DFT results

DFT-r2SCAN gives Zr3NO [R-3] (+1.12% shear strain between [1-100] and [0001]) a theoretical E_gap of 0.00 eV.
DFT-HSE06 gives L21 CeAu₂In a theoretical E_gap of 0.00 eV.
optB88-vdW predicts that RuSb₄ [C222₁, no. 20] (remark: doubtful: the gap is so narrow that the bands may be crossed or inverted) has a theoretical E_gap of 0.05 eV.
DFT-HSE06 predicts that A15 Cr₃Rh (+0.5% biaxial strain in the (001) plane) has a theoretical E_gap of 0.00 eV. As measured, unstrained Cr3Rh (A15, Pm-3n) has a band gap of 0 eV (a metal, no gap).
DFT-HSE06 gives MoRu [R3̄m, no. 166] a theoretical E_gap of 0.00 eV. When Mo0.5Ru0.5 (alloy) is measured, the band gap is 0 eV (a metal, no gap).
DFT (LDA) predicts that Sr3Rh7Cu2 [R-3m] (at 2.5 GPa) has a theoretical E_gap of 0.00 eV.
DFT (LDA) predicts that Hf₂Mn₃Ga [R3̄m, no. 166] (at 5 GPa) has a theoretical E_gap of 0.00 eV.
MS1 gives Ta₄CrFe₃ [I4/mmm, no. 139] (I4/mmm order with 42% unlike pairs) a theoretical E_gap of 0.00 eV.
DFT-r2SCAN predicts that Ba2SrRuSe6 [R-3] has a theoretical E_gap of 0.00 eV.
HISS gives UAgP₂ [I4/mmm, no. 139] a theoretical E_gap of 0.00 eV.
DFT-PBEsol gives Pb₂AlTaO₆ [Fm3̄m, no. 225] a theoretical E_gap of 2.62 eV.
DFT-HSE06 gives NaBaCdAs [P4/nmm, no. 129] (on the lattice of NaBaCdSb) a theoretical E_gap of 0.00 eV.